LiCuAl2Se4 (space group I-4), Zn substituting for Li, 1 in 8
functional: HSE06 hybrid DFT
remark: doubtful
substitution energy: 3.05 eV

Sc$_{2}$Se$_{3}$ (space group C2/c), Pb at the Sc position (Pb$_\text{Sc}$) (site 1 of 2), site fraction 1/12
functional: DFT (PBEsol)
substitution energy: 4.41 eV

Mg$_{2}$CdZn$_{3}$S$_{6}$ (space group Cm), Br at the S position (Br$_\text{S}$) (next to 2 Cd and 2 Zn), site fraction 1/12
functional: HSE06 hybrid DFT
remark: doubtful: it includes the strain energy of another functional's geometry
substitution energy: 1.93 eV

HgZn$_{2}$Te$_{3}$ (space group Pm), Sb at the Zn position (Sb$_\text{Zn}$) (site 4 of 4), site fraction 1/8
functional: r²SCAN+rVV10
remark: doubtful
substitution energy: 2.73 eV

Hf$_{7}$C$_{3}$ (space group R$\bar{3}$m), Nb at the Hf position (Nb$_\text{Hf}$) (site 2 of 4), site fraction 1/28
functional: DFT (PBEsol)
substitution energy: 0.33 eV

Hf2Rh (space group Fd-3m), Nb substituting for Hf (6-fold site), 1 in 16
functional: HSE06 hybrid DFT
substitution energy: 0.70 eV

VPd$_{3}$ (space group Pm$\bar{3}$m), In at the vanadium position (In$_\text{V}$), site fraction 1/8
functional: r²SCAN+D3(BJ)-ATM
remark: doubtful: it includes the strain energy of another functional's geometry
substitution energy: -1.01 eV

Hf$_{2}$V$_{3}$Fe (space group R$\bar{3}$m), Ta at the Hf position (Ta$_\text{Hf}$), site fraction 1/8
functional: r2SCAN meta-GGA
substitution energy: -0.25 eV